amorphous MoO3 with 4.1 OH per nm² (a model of molybdenum's native oxide), reaction O-H* + butanal → O-(butanal·H)*, 1.46 nm² cell, gas at 10 Pa / transition-state theory on HSE06-D3(BJ)//r²SCAN+rVV10 (remark: r2SCAN+rVV10 missed its lab check on sticking probabilities; an upper limit; from a constrained structure, not a true saddle; one patch of a glass that a learned potential made; the product can fall back, so it assumes a further step that takes 1 s; with estimated vibrations) / base-10 logarithm of the per-site net rate in s⁻¹ at 150 °C, assuming no competing reactions: -2.2 / base-10 logarithm of the per-site net rate in s⁻¹ at 250 °C, assuming no competing reactions: -4.6 / base-10 logarithm of the per-site net rate in s⁻¹ at 350 °C, assuming no competing reactions: -6.2 / base-10 logarithm of the per-site net rate in s⁻¹ at 450 °C, assuming no competing reactions: -7.3
reaction RuO(PhEt)* → Ru(PhEt)* + O* on Ru(10-15), PhEt: ethylbenzene / optB88-vdW//rev-vdW-DF2 (remark: this method puts whole depositions too far uphill) / Δ_rE for separately adsorbed species: -0.54 eV
TiC (Fm-3m, No. 225), randomly distributed substitutional H on C sites, 12.0 per 100 lattice sites, or 24% of the C sites / PBEsol / minimum interatomic distance r_min for H-H pairs: 2.88 Å / minimum interatomic distance r_min for H-C pairs: 2.89 Å / minimum interatomic distance r_min for H-Ti pairs: 2.04 Å / minimum interatomic distance r_min for C-C pairs: 2.98 Å / minimum interatomic distance r_min for C-Ti pairs: 2.01 Å / minimum interatomic distance r_min for Ti-Ti pairs: 2.85 Å
compacted amorphous SiO2, one triplet O2 molecule, at one cell's lowest site, centred 2.57 Å from the nearest atom of the undisturbed glass, closest contact O to O 2.79 Å / rev-vdW-DF2 on r²SCAN+rVV10 geometries (remark: not checked against measurements; the glass is a bond-switching model; the search can miss sites where the gas takes an electron or reacts) / energy of solution from the gas phase (negative if energetically favourable): -0.03 eV
amorphous InGaZnO4 of low density (5.24 g/cm³), In atom (bonded to 5 O at 2.07 to 2.35 Å), defect-free, quenched sample 3 / r2SCAN (remark: such values missed their lab check, which had only other elements; a learned potential made the glass) / ¹¹⁵In quadrupolar coupling constant C_Q: -214 MHz / η (EFG): 0.29
W(NtBu)2(NMe2)2 adsorbed on 4H-SiC(0001), with one OH on each top Si atom, coverage 0.56 per nm², intact / HSE06-D3//r²SCAN+rVV10 (remark: not checked against measurements; an idealized termination) / adsorption energy (negative if bound): -0.85 eV
H2SO4-assisted Si(NHSiH3)2(OH)-NHSiH3 + H2O reaction (aqueous Si–N cleavage, silicon nitride cluster model), 3 further explicit waters, etchant at 1 mol/L, its parts already together, an alternative to the lowest path found, associative path / LC-ωPBE-D3(BJ)/SMD//B3LYP-D4 (remark: this method missed its lab check; ωB97M-V's Si-N barriers are far below those from measured etch rates) / effective activation Gibbs energy at 25 °C (maximum rise above the lowest preceding minimum, reactants included): 32.8 kJ mol⁻¹
reaction Rh(acac)(CO)* → Rh(CO)* + acac* on Si-terminated MnP-type RhSi(011) (axes b < a < c), acac: acetylacetonate / harmonic transition-state theory on optB88-vdW//rev-vdW-DF2 (remark: the same calculation in rev-vdW-DF2 missed its lab check on barriers) / base-10 logarithm of the forward reaction rate constant in s⁻¹ at 200 °C: 2.6 / base-10 logarithm of the forward reaction rate constant in s⁻¹ at 300 °C: 4.4 / base-10 logarithm of the forward reaction rate constant in s⁻¹ at 400 °C: 5.6 / log10(k_rev/s⁻¹) at 300 °C, per site at unit coverages: 6.4